compound & space group & system & method & maximum host-atom displacement Δr$_{max}$ [Å] \\
\hline
Ca-Zn-Ga-Al compound Ca$_2$ZnGa$_4$Al$_3$ & P$\bar{4}$m2, No. 115 & neutral Ga interstitial ($\mathrm{Ga_{i}}$), 30-atom supercell & r²SCAN & 1.127 \\